First-principles data

TiO₂ (Pnma), conduction-band electrons; r²SCAN with spin–orbit coupling; largest ratio of power factor to scattering time at 300 K: 13 ×10¹⁰ W/(m K² s); largest ratio of power factor to scattering time at 600 K: 29 ×10¹⁰ W/(m K² s); largest ratio of power factor to scattering time at 900 K: 41 ×10¹⁰ W/(m K² s)
BaZnV₂O₇ (P2₁/c), conduction-band electrons; r²SCAN with spin–orbit coupling (remark: The electrons are so heavy that they may hop rather than move in bands, which the calculation assumes); largest ratio of power factor to scattering time at 300 K: 10 ×10¹⁰ W/(m K² s); largest ratio of power factor to scattering time at 600 K: 11 ×10¹⁰ W/(m K² s); largest ratio of power factor to scattering time at 900 K: 9.6 ×10¹⁰ W/(m K² s)
erniggliite (Tl₂SnAs₂S₆), conduction-band electrons; r²SCAN with spin–orbit coupling; max. power factor/τ (Seebeck magnitude ≥ 100 μV/K, T = 300 K): 2.5 ×10¹⁰ W/(m K² s); max. power factor/τ (Seebeck magnitude ≥ 100 μV/K, T = 600 K): 6.9 ×10¹⁰ W/(m K² s)
IrSbS₄ (C2/m), free holes; r²SCAN with spin–orbit coupling (remark: The undoped crystal's own electrons and holes change the coefficient by 10 μV/K or more up to 10¹⁸ per cm³ at 900 K, and the second set's often at heavier doping and lower temperature too. Those values hang on the gap, and on giving electrons and holes the same relaxation time. r2SCAN usually makes a gap too narrow. HSE06 gives these bands a gap of 1.78 eV); largest ratio of power factor to scattering time at 300 K: 34 ×10¹⁰ W/(m K² s); largest ratio of power factor to scattering time at 600 K: 60 ×10¹⁰ W/(m K² s); largest ratio of power factor to scattering time at 900 K: 72 ×10¹⁰ W/(m K² s)
BaSrBiSbO₆ (R3), free holes; r²SCAN with spin–orbit coupling; largest ratio of power factor to scattering time at 300 K: 26 ×10¹⁰ W/(m K² s); largest ratio of power factor to scattering time at 600 K: 46 ×10¹⁰ W/(m K² s); largest ratio of power factor to scattering time at 900 K: 57 ×10¹⁰ W/(m K² s)
YAgF₄ (P4/mmm), conduction-band electrons; r²SCAN with spin–orbit coupling; largest ratio of power factor to scattering time at 300 K: 3.2 ×10¹⁰ W/(m K² s); largest ratio of power factor to scattering time at 600 K: 8.8 ×10¹⁰ W/(m K² s); largest ratio of power factor to scattering time at 900 K: 16 ×10¹⁰ W/(m K² s)
ZnGeSe₂ (P3m1), conduction-band electrons; r²SCAN with spin–orbit coupling; max. power factor/τ (Seebeck magnitude ≥ 100 μV/K, T = 300 K): 13 ×10¹⁰ W/(m K² s)
MgTiN₂ (R3̄m), free holes; r²SCAN with spin–orbit coupling (remark: The undoped crystal's own electrons and holes change the coefficient by 10 μV/K or more up to 10¹⁸ per cm³ at 600 K and up to 10¹⁹ at 900 K, and the second set's often at heavier doping and lower temperature too. Those values hang on the gap, and on giving electrons and holes the same relaxation time. r2SCAN usually makes a gap too narrow. HSE06 gives these bands a gap of 1.27 eV); max. power factor/τ (Seebeck magnitude ≥ 100 μV/K, T = 300 K): 8.5 ×10¹⁰ W/(m K² s)
Ba₂ZnAsN (P2₁/m), free holes; HSE06 with spin–orbit coupling; largest ratio of power factor to scattering time at 300 K: 13 ×10¹⁰ W/(m K² s); largest ratio of power factor to scattering time at 600 K: 23 ×10¹⁰ W/(m K² s); largest ratio of power factor to scattering time at 900 K: 31 ×10¹⁰ W/(m K² s)
CsGeTaS₅ (P1̄), conduction-band electrons; r²SCAN with spin–orbit coupling (remark: The undoped crystal's own electrons and holes change the coefficient by 10 μV/K or more up to 10¹⁸ per cm³ at 900 K, and the second set's often at heavier doping and lower temperature too. Those values hang on the gap, and on giving electrons and holes the same relaxation time. r2SCAN usually makes a gap too narrow. HSE06 gives these bands a gap of 1.70 eV); largest ratio of power factor to scattering time at 300 K: 9.6 ×10¹⁰ W/(m K² s); largest ratio of power factor to scattering time at 600 K: 19 ×10¹⁰ W/(m K² s); largest ratio of power factor to scattering time at 900 K: 26 ×10¹⁰ W/(m K² s)
half-Heusler ScAuSn, conduction-band electrons; r²SCAN with spin–orbit coupling (remark: The undoped crystal's own electrons and holes change the coefficient by 10 μV/K or more up to 10¹⁹ per cm³ at 300 K, up to 10²⁰ at 600 K and up to 10²⁰ at 900 K, and the second set's often at heavier doping and lower temperature too. Those values hang on the gap, and on giving electrons and holes the same relaxation time. r2SCAN usually makes a gap too narrow. HSE06 gives these bands a gap of 0.17 eV); largest ratio of power factor to scattering time at 300 K: 14 ×10¹⁰ W/(m K² s); largest ratio of power factor to scattering time at 600 K: 36 ×10¹⁰ W/(m K² s); largest ratio of power factor to scattering time at 900 K: 60 ×10¹⁰ W/(m K² s)
weberite-type La₃TaO₇, free holes; HSE06 with spin–orbit coupling; largest ratio of power factor to scattering time at 300 K: 7.9 ×10¹⁰ W/(m K² s); largest ratio of power factor to scattering time at 600 K: 17 ×10¹⁰ W/(m K² s); largest ratio of power factor to scattering time at 900 K: 20 ×10¹⁰ W/(m K² s)